DFT results

* gaseous Ga(NHMe), name: (methylamido)gallium: B2GP-PLYP-D3(BJ)//ωB97X-D3(BJ) (remark: not checked against measurements) adiabatic ionisation energy 7.85 eV
* gaseous RuO2I, name: iododioxoruthenium: ωB97M-V//ωB97X-D3(BJ) (remark: not checked against measurements; a ground state's spin is unsure) adiabatic ionisation energy 9.83 eV
* gaseous TaI5, name: tantalum pentaiodide: r²SCAN-D4//ωB97X-D3(BJ) (remark: not checked against measurements) adiabatic IP (cation undergoes rearrangement) 8.07 eV, EA_adiab 2.88 eV
* gaseous C2H, name: ethynyl radical: ωB97M-V//ωB97X-D3(BJ) adiabatic ionisation energy 11.43 eV, EA_adiab 3.15 eV
* gaseous GeOBr, name: bromooxogermanium: ωB97M-V//ωB97X-D3(BJ) (remark: not checked against measurements) adiabatic IP (cation undergoes rearrangement) 8.72 eV, vertical first electron affinity 3.12 eV, EA_adiab 3.57 eV, VDE (anion) 3.86 eV
* gaseous CHF2CF2, name: 1,1,2,2-tetrafluoroethyl radical: B2GP-PLYP-D3(BJ)//ωB97X-D3(BJ) adiabatic ionisation energy 8.93 eV, EA_adiab 1.53 eV
* gaseous ZnMe2(SMe2), name: (dimethyl sulfide)dimethylzinc: B2GP-PLYP-D3(BJ)//ωB97X-D3(BJ) (remark: not checked against measurements) adiabatic ionisation energy 7.65 eV
* gaseous ReO3(NH2), name: amidotrioxorhenium: B2GP-PLYP-D3(BJ)//ωB97X-D3(BJ) (remark: not checked against measurements) adiabatic ionisation energy 10.84 eV, vertical first electron affinity 0.47 eV, EA_adiab 1.18 eV, VDE (anion) 1.61 eV
* gaseous SiFCl2, name: dichlorofluorosilyl radical: B2GP-PLYP-D3(BJ)//ωB97X-D3(BJ) adiabatic ionisation energy 8.13 eV, EA_adiab 2.72 eV
* gaseous GaMe(SiCl3), name: methyl(trichlorosilyl)gallium: ωB97M-V//ωB97X-D3(BJ) (remark: not checked against measurements) adiabatic ionisation energy 6.42 eV
* gaseous CF3C: ωB97M-V//ωB97X-D3(BJ) (remark: not checked against measurements) adiabatic IP (cation undergoes rearrangement) 8.37 eV
* gaseous SiOCl, name: chlorooxosilicon: PBE0-D3(BJ)//ωB97X-D3(BJ) adiabatic ionisation energy 9.43 eV
* gaseous Ge(acac), name: (acetylacetonato)germanium: ωB97M-V//ωB97X-D3(BJ) (remark: not checked against measurements) adiabatic ionisation energy 5.37 eV
* gaseous SiH3CH2CH2: ωB97M-V//ωB97X-D3(BJ) (remark: not checked against measurements) adiabatic ionisation energy 6.95 eV
* gaseous AlH2(NH2), name: amidodihydridoaluminium: ωB97M-V//ωB97X-D3(BJ) (remark: not checked against measurements) adiabatic ionisation energy 9.48 eV
* gaseous Co(C2H4), name: (ethylene)cobalt: PBE0-D3(BJ)//ωB97X-D3(BJ) (remark: not checked against measurements; a ground state's spin is unsure) adiabatic ionisation energy 6.09 eV, vertical first electron affinity 0.38 eV, EA_adiab 0.45 eV, VDE (anion) 0.42 eV